Simulation summary

crystal	space group	case	functional	remark	result	observed
TiHf₂Se₄Te₂	P3m1, #156	[11-20]–[0001] shear strain: +4.5%	r2SCAN+D3(BJ)	-	lowest ω_opt(Γ) (< 0 if imaginary) 12.78 cm^-1	-
Al₃Cu₃Ni₂	P-62m, #189	-	r²SCAN	-	calculated electronic band gap 0.00 eV	-
Ba₃SSe₂	P-3m1, #164	constrained to the Pb₃SSe₂ lattice	G0W0+BSE	-	real part of the complex refractive index at 589 nm with excitonic effects 2.539	-
ordered Cd₀.₅Zn₀.₅Se	Pmc2₁, #26	-	r²SCAN	-	volume 25.6 Å³/atom	-
NaSeO₄	P-1, #2	-	GGA-PBEsol	-	electron band mass 0.95 m_e	-
PdAuCa₂	P4/mmm, #123	-	GGA-PBEsol	-	ΔE_f -0.68 eV per atom	-
Al₃Ga₂As₃Sb₂	Imm2, #44	-1.5% (001) biaxial strain	MACE-MPA-0+D3(BJ) (machine-learned potential)	without LO-TO splitting	maximum zone-center phonon frequency (no LO-TO splitting) 348 cm^-1	-
InSr₃O	Pm-3m, #221	ε_biax = +2% in the (001) plane, all other strains zero	HSE03	-	calculated electronic band gap 0.00 eV	-
Na2InAsI6	R3	-	HSE06	-	lowest ω_opt(Γ) (< 0 if imaginary) 25.88 cm^-1	-
ordered Sn₀.₂₅Ge₀.₇₅	Cmcm, #63	-	HSE06	-	DOS within ~0.2 eV of E_F 0.010 states/eV per atom	-
Si5C	P3m1	+0.8% biaxial strain in the (0001) plane	HSE06	-	calculated electronic band gap 0.00 eV	-
PdCo₃Ni₂	P-6m2, #187	-1% (11-20) biaxial strain	optB88-vdW	-	DOS within ~0.2 eV of E_F 1.104 states/eV per atom; spin polarization P close to the Fermi level -71.61 %; largest atomic spin magnetic moment 1.744 Bohr magnetons	-
SrPdCuGe2	I-4m2	-	optB88-vdW	-	volume 19.6 Å³/atom	-
Mg₂PbSrO₂S₂	P3m1, #156	-	rVV10	-	lowest ω_opt(Γ) (< 0 if imaginary) 45.08 cm^-1	-
ordered CsBr₀.₇₅I₀.₂₅	Cmmm, #65	-	GW (G0W0@HSE06)	-	calculated electronic band gap 6.63 eV	-
CdCa₂O₃	Immm, #71	-	r²SCAN	-	length of lattice vector a 3.388 Å; b-axis length 4.783 Å; cell length c 10.07 Å; crystal density 4.894 g/cm³; mean nearest-neighbour (NN) spacing 2.381 Å	-
CuLaTe	P-6m2, #187	constrained to the LaPdTe lattice	SG4	-	DOS within ~0.2 eV of E_F 0.238 states/eV per atom; ⟨v_F⟩ 3.394 10⁵ m/s; Drude plasma energy ħω_p averaged over directions 1.684 eV; intraband plasma energy for polarisation parallel to the basal plane 1.745 eV; c-axis unscreened plasma energy 1.556 eV; orientationally averaged ρλ figure of merit 74.32 10⁻¹⁶ Ω m²	-
L21 InPd₂Mn	-	ε_biax = +1.5% in the (001) plane, all other strains zero	MACE-MPA-0 (machine-learned potential)	-	elastic strain energy 5.252 meV/atom; average in-plane stress (σ_xx + σ_yy)/2 (tensile > 0) 3.279 GPa	-
AlGa₅PSb₅	P3m1, #156	-	r²SCAN	-	calculated electronic band gap 0.00 eV	-
ordered TiS₀.₅Se₁.₅	Pm, #6	uniaxial strain ∥ [100]: +1.5%	r2SCAN+D3(BJ)	without LO-TO splitting	maximum zone-center phonon frequency (no LO-TO splitting) 354 cm^-1	-
CdTe	C2, #5	-	HSE06	-	calculated electronic band gap 0.99 eV	CdTe (F-43m): band gap = 1.45 eV (bulk)
Pt₂PdK₂Te₄	Fmmm, #69	-	r²SCAN	doubtful: the cell and its end members may not have kept one structure	energy relative to the composition-weighted average of K₂Pt₃Te₄ and K₂Pd₃Te₄ in their Fmmm forms 2.253 meV/atom	-
GaPtLi	P6₃/mmc, #194	-	HSE06	-	volume 14.6 Å³/atom	-
tetragonal SrC2	I4/mmm	-2.4% biaxial strain in the (110) plane	GGA-PBEsol	-	lowest ω_opt(Γ) (< 0 if imaginary) 172.2 cm^-1	-
Ga₂Cs₂Br₃Cl₃	P1, #1	-	GGA-PBEsol	doubtful	directionally averaged hole effective mass (harmonic mean) 1.566 m_e	-
Mg₆S₅Se	P-3m1, #164	-	WC	doubtful: it includes the strain energy of another functional's geometry	ΔE_f -1.47 eV per atom	-
Al₄InP₄Sb	R3m, #160	uniaxial strain ∥ [11-20]: -1.5%	GGA-PBEsol	-	volume 22.8 Å³/atom	-
NbTeS	P2/m, #10	-	rev-vdW-DF2	-	DOS within ~0.4 eV of E_F 0.566 states/eV per atom; energy relative to the composition-weighted average of NbTe₂ and NbS₂ in their P-3m1 forms -8.745 meV/atom	-
beta-MoGe₂	I4/mmm, #139	-	rev-vdW-DF2	-	ΔE_f -0.14 eV per atom	-
H2Ba2SOI2	Cm	-	rVV10	without LO-TO splitting	maximum zone-center phonon frequency (no LO-TO splitting) 3360 cm^-1	-
MgScCu	Cmcm	on the lattice of MgScPt	GGA-PBEsol	-	bulk resistivity at room temperature 26.0 uOhm cm	-
Na₂CsSbSe₂S₂	Fmm2, #42	-	LDA	doubtful	electron band mass 0.37 m_e	-